{"compound": "CoRuZrSi2", "space_group": "I-4m2", "method": "PBE", "resistivity times mean free path, ρλ (along c) [10⁻¹⁶ Ω m²]": 9.754}
{"compound": "Rh2BaGe2", "space_group": "I4/mmm", "method": "PBEsol", "resistivity times mean free path, ρλ (along c) [10⁻¹⁶ Ω m²]": 20.90}
{"compound": "HfRuPdSi2", "space_group": "I-4m2", "method": "PBEsol", "resistivity times mean free path, ρλ (along c) [10⁻¹⁶ Ω m²]": 8.832}
{"compound": "GaInAs2", "space_group": "R-3m", "method": "PBEsol", "resistivity times mean free path, ρλ (along c) [10⁻¹⁶ Ω m²]": 8.435}
{"compound": "Hf2NbN3", "space_group": "P-3m1", "system": "on the lattice of Hf2ZrN3", "method": "PBE", "resistivity times mean free path, ρλ (along c) [10⁻¹⁶ Ω m²]": 10.36}
{"compound": "Mo2NbCrC2", "space_group": "P3m1", "system": "lattice fixed to that of TaNbMo2C2", "method": "PBEsol", "resistivity times mean free path, ρλ (along c) [10⁻¹⁶ Ω m²]": 15.64}
{"compound": "LuIr2Si2", "space_group": "I4/mmm", "system": "on the lattice of LaIr2Si2", "method": "PBEsol", "resistivity times mean free path, ρλ (along c) [10⁻¹⁶ Ω m²]": 12.98}
{"compound": "θ-Al2Cu", "space_group": "I4/mcm", "system": "at 3 GPa", "method": "PBEsol", "resistivity times mean free path, ρλ (along c) [10⁻¹⁶ Ω m²]": 6.729}
{"compound": "ZrCo2Si2", "space_group": "I4/mmm", "method": "PBEsol", "resistivity times mean free path, ρλ (along c) [10⁻¹⁶ Ω m²]": 8.276}
{"compound": "hcp Cd", "space_group": "P6_3/mmc", "method": "LDA", "resistivity times mean free path, ρλ (along c) [10⁻¹⁶ Ω m²]": 9.213}
{"compound": "Co2SrGe2", "space_group": "I4/mmm", "system": "lattice fixed to that of LaCo2Ge2", "method": "PBEsol", "resistivity times mean free path, ρλ (along c) [10⁻¹⁶ Ω m²]": 16.07}
{"compound": "Cu2LuSi2", "space_group": "I4/mmm", "method": "PBEsol", "resistivity times mean free path, ρλ (along c) [10⁻¹⁶ Ω m²]": 16.37}